DFT results

| Crystal | Space group | System | Theory | Remark | Result |
|---|---|---|---|---|---|
| AgCuIn₂Te₃S | Cm | - | r²SCANh | - | calculated Eg 0.65 eV |
| RhPd | P3m1 | (11-20) surface, 9.5 Å film | r²SCAN+SOC | - | E_vac − EF 4.77 eV |
| Fr₂PdBr₆(111) surface | Fm-3m | 12.4 Å slab | DFT-HSE06 | - | CBM depth below vacuum 4.77 eV |
| LaPtBi(11-20) surface | P6₃mc | 9.4 Å slab | DFT-r2SCAN | - | CBM depth below vacuum 3.55 eV |
| Pd₂Te₃(10-11) surface | R-3m | 14.3 Å slab | DFT-r2SCAN | - | density of states within about 0.2 eV of the Fermi energy 0.452 states/eV per atom |
| TaPd | P4/nmm | - | r²SCAN+SOC | - | density of states within about 0.4 eV of the Fermi energy 0.561 states/eV per atom |
| beta1-Cu₃Al | - | Pd(Al) center, with 12.5% palladium | DFT-PBEsol | - | density of states within about 0.4 eV of the Fermi energy 0.272 states/eV per atom |
| Ti₅Ge₃O | P6₃/mcm | substitutional vanadium on the Ti site (8-fold site), 1 out of 20 | DFT-PBEsol | - | density of states within about 0.4 eV of the Fermi energy 0.559 states/eV per atom |
| CaCo₂P₂(100) surface | P4/nmm | 15.4 Å slab | DFT-r2SCAN | - | E_vac − EF 3.83 eV |
| Cu2HgSnS4 | I-42m | - | DFT-PBEsol | - | volume 21.0 Å^3/atom |
| MnNi₃Ga₂ | P-3m1 | - | vdW-DF2 | doubtful: it includes the strain energy of another functional's geometry | formation enthalpy -0.12 eV/atom |
| Hf₃VS₄Se₄ | Pm | two-dimensional structure, thickness 1 layer | BEEF-vdW | - | density of states within about 0.2 eV of the Fermi energy 0.423 states/eV per atom; DOS spin polarization near EF 89.36 %; largest atomic spin magnetic moment 1.183 μB |
| BeHg₂ZnSeTe₃ | Pm | - | SCAN+rVV10 | - | me* 0.07 m_0 |
| ZnSnSbBi | - | thin film exposing the (11-20) face, ≈9-Å-thick layer with the outermost Bi substituted by P, indices in the ordered crystal's lattice basis | DFT-PBEsol | - | valence band maximum below the vacuum level 4.70 eV |
| In₄Al₂N₃P₃ | Cm | S(P) center (next to 2 Al and 2 In), 1 out of 9 | DFT-HSE06 | - | density of states within about 0.4 eV of the Fermi energy 0.059 states/eV per atom |
| SrCaAu₂Ga₂ | P-3m1 | - | vdW-DF3-opt2 | doubtful: it includes the strain energy of another functional's geometry | formation enthalpy -0.71 eV/atom |
| alpha-WP₂(010) surface | - | 9.4 Å slab | DFT-HSE06 | - | density of states within about 0.2 eV of the Fermi energy 0.203 states/eV per atom |
| Sc₅Ga₂N₇ | C2/m | - | DFT-PBEsol | - | lowest optical-branch frequency at the BZ center (negative for an imaginary mode) 88.07 cm^-1 |
| 2H-YCuO2 | P63/mmc | - | vdW-DF3-opt1 | - | calculated minimum direct band gap 2.768 eV |
| Mg3Y3Ir2Zn | P31m | neutral Y vacancy, 27-atom cell | r²SCAN+SOC | - | density of states within about 0.4 eV of the Fermi energy 0.589 states/eV per atom |
| Ir₂Si(010) surface | Pnma | 8.0 Å slab | r²SCAN+SOC | doubtful: it includes the strain energy of another functional's geometry | γ_surf 2.38 J m⁻² |
| Ba₄CaMg₃Ge₄ | Pm | - | PET-OMAD-S (machine-learned potential) | - | Hill shear modulus 19.80 GPa; VRH Young's modulus 49.51 GPa; highest phonon frequency at q = 0 for the cell used in the calculation 223.8 cm^-1; energy relative to the composition-weighted average of BaCaGe and BaMgGe in their Pnma forms 5.822 meV/atom; Hill-averaged Poisson ratio 0.250; longitudinal acoustic velocity (polycrystalline average) 3.592 km s⁻¹ |
| ordered Hg₀.₂₅Zn₀.₇₅S(11-20) surface | P3m1 | 7.7 Å slab | HISS | - | calculated Eg 3.32 eV |
| CoPt₃Ni₃ | Cm | - | DFT-r2SCAN | - | lattice parameter a 4.608 angstrom; unit cell dimension b 2.665 angstrom; c-axis lattice parameter 14.92 angstrom; density 14.96 g/cm^3; average distance from each atom to its closest neighbor 2.519 angstrom; average distance between Co and its 12 nearest neighbours 2.598 angstrom |